{"compound": "OH-terminated amorphous SiO2 (4.1 OH nm⁻²)", "system": "reaction OH* + iPrOH → OiPr* + H2O (iPrOH = isopropanol), 1.45 nm² periodic slab, gas held at 10 Pa", "method": "transition-state theory on HSE06-D3(BJ)//r²SCAN+rVV10", "remark": "r2SCAN+rVV10 missed its lab check on sticking probabilities; one patch of a glass that a learned potential made; the slab has a lower form", "activation energy for reaction out of the adsorbed state from the Arrhenius equation at 250 °C [eV]": 1.48, "log10(k/s⁻¹) from the adsorbed state at 250 °C": -2.8, "log10 k_r (reverse reaction, k_r in s⁻¹) at 250 °C": 4.3, "base-10 logarithm of the reactive sticking coefficient, 250 °C": -10.3}
{"compound": "splitting of chemisorbed COH into adsorbed CO and a hydrogen adatom on Si-terminated WSi2(112) with the tetragonal structure", "method": "optB88-vdW//rev-vdW-DF2", "remark": "not checked against measurements", "reaction energy for separately adsorbed reactants and products [eV]": -0.62}
{"compound": "the gas-phase reaction Cu(OiPr) → Cu(OH) + propene", "method": "transition-state theory on r²SCAN-D4//ωB97M-V", "remark": "not checked against measurements", "log10 k∞ (s⁻¹) at 200 °C": -8.4, "log10 k∞ (s⁻¹) at 300 °C": -4.5, "log10 k∞ (s⁻¹) at 400 °C": -1.7}
{"compound": "monoclinic hafnium oxide", "space_group": "No. 14", "system": "Ag(Hf) defect, M_tot = 1 μ_B at q = 0, M_tot = 0 μ_B at q = -1", "method": "DFT-r2SCAN", "remark": "one charge is never the lowest (negative U); such energies were too low in their lab check", "vertical optical emission energy, conduction band to defect, charge 0 before capture [eV]": 2.93}